- tetragonal CsLiPb₂Cl₆ (P4/mmm): DFT (LDA) E_f -1.4 eV/atom
- hexagonal NbMoCu₆ (P6̄m2), at 2 GPa: PET-MAD-S 1.6 (machine-learned potential) cell volume per atom 13 A^3/atom
- monoclinic ScGa₂PO₇ (Cm): DFT (LDA) cell volume per atom 11 A^3/atom
- tetragonal Ba₂TiSnO₆ (P4/mmm): DFT-PBE computed energy gap 1.9 eV
- InScMn2O6 (P-3m1), spins ferromagnetic: DFT-PBEsol cell volume per atom 11 A^3/atom
- Ti2CoAl (P4/mmm): DFT-PBE c-axis Drude plasma frequency 3.626 eV, product of resistivity and electron mean free path, averaged over directions 10.75 10⁻¹⁶ Ω m², in-plane ρλ product 10.16 10⁻¹⁶ Ω m², c-axis resistivity scaling figure of merit (ρ0λ) 12.15 10⁻¹⁶ Ω m²
- GeSiO4 (Cmmm): GW (G₀W₀@PBE) computed energy gap 5.5 eV
- trigonal Al₂BN₃ (P3m1): DFT-PBEsol (remark: without LO-TO splitting) top zone-centre optical mode 1161 cm⁻¹
- MgGeN2 (P-6m2): PET-OMat-S (machine-learned potential) bulk elastic modulus 139 GPa
- orthorhombic PtRu₃Ge₂Si₂ (Amm2): DFT-PBEsol computed energy gap 0.0 eV
- cubic Ba₂ZrRuO₆ (Fm3̄m): RPBE net spin moment 0.2 μB per atom
- cubic Laves phase LaAl2 (Fd-3m): DFT-PBE E_f -0.5 eV/atom; vs experiment: formation enthalpy = -150.62 kJ/mol (298 K)
- zinc blende iron mononitride, +2.4% biaxial strain in the (001) plane, other dimensions held: DFT-PBEsol (remark: without LO-TO splitting) top zone-centre optical mode 616 cm⁻¹
- orthorhombic TaNbP₂ (Imm2): DFT-PBE relative energy E_rel (reference: C2 ordering) -0.544 meV per atom
- orthorhombic TaNbSe₅ (Cmcm): PET-OMat-S (machine-learned potential) cell volume per atom 41 A^3/atom
- rhombohedral Al₅PAs₄ (R3m): PET-OMat-S (machine-learned potential) elastic modulus C44 36.33 GPa, Poisson's ratio from the Hill-averaged bulk and shear moduli 0.255, empirical Vickers hardness estimate 6.188 GPa, longitudinal sound speed in the polycrystalline material 6.088 km s⁻¹, transverse acoustic velocity vT in polycrystalline form 3.491 km s⁻¹, Debye temperature derived from elastic moduli 406.0 K
- rhombohedral ScAlN₂ (R3̄m), +2.4% biaxial strain in the (10-10) plane: MACE-MPA-0 (machine-learned potential) cell volume per atom 10 A^3/atom
- trigonal Nb₂SeTe₃ (P3m1): PBE+D3(BJ) E_f -0.5 eV/atom
- trigonal Cs₃BiSbBr₉ (P3m1), +2.4% uniaxial strain along [1-100], other dimensions held: PET-OMAD-S (machine-learned potential) elastic strain energy 1.077 meV per atom, uniaxial stress σ (positive in tension) 0.361 GPa
- hexagonal HfZr (P6̄m2), at 3 GPa: MACE-MPA-0 (machine-learned potential) (remark: without LO-TO splitting) top zone-centre optical mode 100 cm⁻¹
- orthorhombic Ti₂N₂ClBr (Pmm2): PBEsol0 computed smallest valence-to-conduction band gap at the same k-point 2.273 eV
- V3Al (Pm-3n): DFT-r2SCAN cell volume per atom 14 A^3/atom
- orthorhombic TlGaPAs (Pmm2), +1.5% biaxial strain in the (001) plane: DFT-PBEsol cell volume per atom 25 A^3/atom
- cubic TiWCo₄ (F4̄3m): DFT-PBE net spin moment 0.2 μB per atom